First-principles data

We ran HISS on HfGeN2O (space group Cm, no. 8) and found that its calculated widest band gap in the vicinity of the Fermi level is 4.403 eV and its calculated energy gap between occupied and unoccupied states is 4.403 eV.
In the lab, RuO2 (P42/mnm) shows a work function of 5 eV. We ran rev-vdW-DF2 on a (100)-oriented surface of RuO2 (space group C2/m, no. 12) (20.7 Å film) and found that its E_vac − EF is 5.91 eV.
We ran DFT (PBEsol) on Sc4GaN5 (space group Immm, no. 71) and found that its electron band mass is 0.27 mₑ.
When CaAu2AgAl2 (space group P-3m1, no. 164) is calculated with MACE-MPA-0 (machine-learned potential), the formation enthalpy is -0.52 eV atom⁻¹.
When Sr6LiMgPd6 (space group C2/m, no. 12) is calculated with hybrid DFT (HSE06), the atomic volume is 26.2 Å³/atom.
We ran DFT (LDA) on a neutral Ga interstitial in Sr2IrCu3Ga4 (space group P-4m2, no. 115) (30-atom cell, from the pure elements) (remark: doubtful: it includes the strain energy of another functional's geometry) and found that its defect formation enthalpy ΔHf is 0.58 eV.
We ran DFT (r2SCAN) on Al2YBiO6 (space group Cm, no. 8) and found that its atomic volume is 11.6 Å³/atom.
We ran HISS+SOC on a sheet of MgAu2F8 (space group C2/m) (1 layer) and found that its ionization energy is 10.19 eV.